With PBEsol, we obtain for Zr5TiN6 (#164) a lowest zone-centre optic mode frequency (negative when imaginary) of 98.55 cm⁻¹, a phonon-induced electrical resistivity parallel to the basal plane at room temperature of 15.52 μΩ cm, a phonon-induced electrical resistivity in the c direction at room temperature of 15.18 μΩ cm, a λ of 0.692 and an electron mean free path λ (300 K) of 5.251 nm.